Calculations on the (01-12) surface of Cu31O16 [R-3m] (slab: large) with DFT-r2SCAN yield an adsorption energy of H2O by r2SCAN of -0.90 eV, an adsorption energy of NH3 by r2SCAN of -1.37 eV and an adsorption energy of H2O less that of NH3 by r2SCAN of 0.47 eV.